First-principles data

Calculations on F substituting for Se (F(Se)) in AsSe₂ (space group C2, monoclinic) (4c site (0.17, 0.79, 0.85), most favorable growth conditions for this defect) with r2SCAN+rVV10 with HSE06 band edges (remark: further charges may be stable) yield a defect formation energy ΔH_D,q (q = +1, E_F = E_V) of 0.22 eV, a defect formation energy ΔH_D,q (q = 0, E_F = E_V) of 1.22 eV and a defect formation energy ΔH_D,q (q = -1, E_F = E_V) of 2.23 eV.
With r2SCAN with HSE06 band edges, we obtain for a vacant Ag site (Va(Ag)) in AgPO₃ (space group P2₁/c, monoclinic) (growth conditions giving the lowest defect formation energy) (remark: further charges may be stable) a defect formation energy ΔH_D,q (q = 0, E_F = E_V) of 0.59 eV and a defect formation energy ΔH_D,q (q = -1, E_F = E_V) of 1.75 eV.
Calculations on Li substituting for Sr (Li(Sr)) in Sr₂ZnWO₆ (space group P2₁/c, monoclinic) (growth conditions giving the lowest defect formation energy) with r2SCAN with HSE06 band edges (remark: The perfect crystal gains by a distortion that a defect or a carrier set off in another calculation, so it is probably unstable at 0 K, and these numbers are for the undistorted form) yield a defect formation energy ΔH_D,q (q = +1, E_F = E_V) of 1.56 eV and a defect formation energy ΔH_D,q (q = -1, E_F = E_V) of 3.42 eV.
With r2SCAN with HSE06 band edges, we obtain for a vacant Na site (Va(Na)) in NaCuZrS₃ (space group Cmcm, orthorhombic) (growth conditions giving the lowest defect formation energy) a defect formation energy ΔH_D,q (q = 0, E_F = E_V) of 0.75 eV and a defect formation energy ΔH_D,q (q = -1, E_F = E_V) of 0.76 eV.
Calculations on O vacancy in rutile SnO2 (space group P42/mnm) (in the growth that favours it most) with r2SCAN with HSE06 band edges yield a defect formation energy ΔH_D,q (q = +2, E_F = E_V) of -2.84 eV.
Calculations on a vacant Ba site (Va(Ba)) in Ba₂MgBi₂ (space group Cmc2₁, orthorhombic) (4a site at x = 0, y = 0.03, z = 0, growth conditions giving the lowest defect formation energy) with r2SCAN+rVV10 with HSE06 band edges (remark: further charges may be stable) yield a defect formation energy ΔH_D,q (q = +4, E_F = E_V) of 3.20 eV, a defect formation energy ΔH_D,q (q = +3, E_F = E_V) of 2.58 eV, a defect formation energy ΔH_D,q (q = +2, E_F = E_V) of 2.32 eV, a defect formation energy ΔH_D,q (q = +1, E_F = E_V) of 2.74 eV, a defect formation energy ΔH_D,q (q = 0, E_F = E_V) of 2.48 eV and a defect formation energy ΔH_D,q (q = -1, E_F = E_V) of 2.55 eV.
With r2SCAN+rVV10 with HSE06 band edges, we obtain for a Se-on-Bi antisite (Se(Bi)) in Bi₂Se₂S (space group R3m, rhombohedral) (3a site at x = 0, y = 0, z = 0, growth conditions giving the lowest defect formation energy) (remark: further charges may be stable) a defect formation energy ΔH_D,q (q = +1, E_F = E_V) of 0.35 eV, a defect formation energy ΔH_D,q (q = 0, E_F = E_V) of 0.97 eV and a defect formation energy ΔH_D,q (q = -1, E_F = E_V) of 1.49 eV.
With r2SCAN with HSE06 band edges, we obtain for a H interstitial (Hᵢ) in WN₂ (space group Fd3̄m, cubic) (growth conditions giving the lowest defect formation energy) a defect formation energy ΔH_D,q (q = +1, E_F = E_V) of -0.89 eV and a defect formation energy ΔH_D,q (q = 0, E_F = E_V) of 0.49 eV.